{"compound": "ordered YSc0.5Al0.5N2", "space_group": "No. 10", "system": "neutral Y vacancy (site 1 of 2), 32-atom supercell, referenced to the pure elements", "method": "PBEsol", "E_f [eV]": 8.03}
{"compound": "CuAu-type In0.5Ga0.5P", "system": "neutral Ga vacancy, 32-atom supercell, referenced to the pure elements", "method": "PBEsol", "remark": "doubtful: it includes the strain energy of another functional's geometry", "E_f [eV]": 4.43}
{"compound": "ordered Hf0.5Zr0.5O2", "space_group": "No. 115", "system": "neutral Hf vacancy, 24-atom supercell, referenced to the pure elements", "method": "MACE-MPA-0+D3(BJ) (machine-learned potential)", "E_f [eV]": 16.47}
{"compound": "GeBiSbTe4", "space_group": "No. 160", "system": "neutral Te vacancy (next to 3 Ge and 3 Sb), 28-atom supercell, referenced to the pure elements", "method": "LDA", "remark": "doubtful: it includes the strain energy of another functional's geometry", "E_f [eV]": 2.26}
{"compound": "Ta3NbS7Se", "space_group": "P3m1", "system": "neutral S vacancy (site 7 of 7), 36-atom cell, from the pure elements", "method": "r2SCAN+D3(BJ)", "E_f [eV]": 2.52}
{"compound": "PtTe", "space_group": "No. 166", "system": "neutral interstitial O atom, 28-site supercell, μ_Pt at the Pt-rich limit", "method": "MACE-MPA-0 (machine-learned potential)", "remark": "doubtful: it includes the strain energy of another functional's geometry", "E_f [eV]": -0.16}
{"compound": "chalcopyrite ZnGeP2", "space_group": "I-42d", "system": "neutral Cu interstitial, 32-atom cell, from the pure elements", "method": "r²SCAN", "E_f [eV]": 2.12}
{"compound": "CdInAlO4", "space_group": "R3m", "system": "neutral In-on-Cd antisite, 28-atom cell, from the pure elements", "method": "MACE-MPA-0 (machine-learned potential)", "E_f [eV]": -0.71}
{"compound": "delta′-NbN", "space_group": "P63/mmc", "system": "neutral N interstitial, 36-atom cell, N-rich", "method": "LDA", "remark": "doubtful: it includes the strain energy of another functional's geometry", "E_f [eV]": 2.90}
{"compound": "GeSi13", "space_group": "No. 160", "system": "neutral Si vacancy (site 6 of 13), 42-site supercell, μ_Si at the Si-rich limit", "method": "PET-OMat-S (machine-learned potential)", "E_f [eV]": 3.59}
{"compound": "GaAlS3", "space_group": "No. 12", "system": "neutral Al interstitial, 30-atom supercell, referenced to the pure elements", "method": "PBEsol+D3", "remark": "doubtful: it includes the strain energy of another functional's geometry", "E_f [eV]": 0.88}
{"compound": "Li2MnV3O8", "space_group": "No. 146", "system": "neutral O vacancy (next to 1 Mn and 3 V), 28-atom supercell, referenced to the pure elements", "method": "PBEsol", "remark": "doubtful: it includes the strain energy of another functional's geometry", "E_f [eV]": 5.00}